At the HISS level, In3AlSbPAs2 [Cm] shows a theoretical energy gap of 0.86 eV.
At the MN15 level, ditantalum pentoxide [Pmmn] (+3% uniaxial strain along [010]) shows a theoretical energy gap of 5.47 eV. Experimentally, unstrained Ta2O5 (phase not stated) has a band gap of 4.0 eV.
According to LDA (VWN), Zn4SSe2Te [I-42m] has a theoretical energy gap of 1.10 eV.
According to r2SCAN, Hf2Al [P63/mmc] (on the lattice of Nb2Al) has a theoretical energy gap of 0.00 eV.
According to HSE06, LaCu2Zn2 [Fmmm] has a theoretical energy gap of 0.00 eV.
According to r2SCAN, BaCa [P63/mmc] (on the lattice of BaSr) has a theoretical energy gap of 0.00 eV.
According to HSE12s+SOC, TaNbC2 [Pmmn] has a theoretical energy gap of 0.00 eV.
According to B3LYP, Al3PAs2 [Imm2] (-1.5% biaxial strain in the (001) plane) has a theoretical energy gap of 2.65 eV.